| Compound | Symmetry | Theory | Density of states within about 0.2 eV of the Fermi level [states/eV per atom] |
|---|---|---|---|
| SiCoGe | P-62m | LDA | 0.701 |